Calculated properties

At the r2SCANh level, Ag$_{16}$Cd$_8$Ge$_7$PbS$_{32}$ (P1, #1) shows a calculated bandgap energy of 1.6 eV.